Calculated properties

compound; case; method; remark; result
bare (0001) surface of α-Al2O3; "surface O atom (bonded to 3 Al, and to Sn of the adsorbate; 0.1 Å below the adsorbate-free surface's top heavy atom; one of 2 alike) beside intact adsorbed SnCl4, at a coverage of 0.73/nm²"; HSE06 ΔSCF on r2SCAN+rVV10 geometries; "its lab check passed, but had no case like this; partly dissociated, with a bond stretched by over 18%; at best metastable, as a reacted form is lower"; "BE(O 1s) relative to E_vac of the surface prior to adsorption (single-line experimental calibration) 536.07 eV; ΔBE(O 1s) vs. the substrate peak 0.84 eV"
SiO2(101) (α-cristobalite, single SiOH: 4.9 nm⁻²); "surface O atom (bonded to Si, and to Co of the adsorbate; 0.3 Å below the adsorbate-free surface's top heavy atom) beside the adsorbed product of the step O-Co(C5H5)* + H2O2 → O-Co(OOH)* + CpH (earlier: CoCp2 binds at O-H and loses Cp as CpH), at a coverage of 0.61/nm²"; PBEsol ΔSCF on r2SCAN+rVV10 geometries; "its lab check passed, but had no case like this; the product may have lower forms"; "BE(O 1s) relative to E_vac of the surface prior to adsorption (single-line experimental calibration) 536.23 eV; ΔBE(O 1s) vs. the substrate peak -1.71 eV"
(0001)-oriented hexagonal La2O3 with a hydroxylated surface carrying 10.0 OH sites per nm²; "surface O atom (bonded to 2 La, and to Hf of the adsorbate; 0.2 Å below the adsorbate-free surface's top heavy atom) beside the adsorbed product of the step O-Hf(NMe2)3* + H2O → O-Hf(NMe2)2(OH)* + HNMe2 (earlier: Hf(NMe2)4 binds at O-H and loses NMe2 as HNMe2), at a coverage of 0.83/nm²"; r2SCAN ΔSCF on r2SCAN+rVV10 geometries; "its lab check passed, but had no case like this; one of several forms of this termination; the surface is metastable, as it has a lower form; the product may have lower forms; a little less sure, as it converged slowly"; BE(O 1s) relative to E_vac of the surface prior to adsorption (single-line experimental calibration) 532.41 eV
bare β-Ga2O3(010); "surface O atom (bonded to 2 Ga, and to Si of the adsorbate; 0.2 Å above the adsorbate-free surface's top heavy atom) beside reacted SiMe2(NMe2)2 (split into C4H12NSi (on Ga and O) and C2H6N (on Ga)), coverage 0.73 per nm²"; PBEsol ΔSCF on r2SCAN+rVV10 geometries; "its lab check passed, but had no case like this; the surface is metastable, as it has a lower form; other products may be lower"; "BE(O 1s) relative to E_vac of the surface prior to adsorption (single-line experimental calibration) 537.54 eV; ΔBE(O 1s) vs. the substrate peak 1.12 eV"